DFT results

Ge dangling bond (backed by two Ge and one Si) with added SH near the interface of SiO2 on relaxed Si0.25Ge0.75(001), in the Si0.25Ge0.75, 0.5 Å away from interface 2 by HSE06 hybrid DFT (remark: one site in one model; one charge is only metastable; a lower structure may be missing; the passivant also bonds to other atoms; its rebonding leaves an atom further out short of a bond; its depth differs with its charge; this method missed its lab check) -> ε(+2/+1) − E_VBM, Si0.25Ge0.75 -0.14 eV, ε(+1/0) − E_VBM, Si0.25Ge0.75 -1.19 eV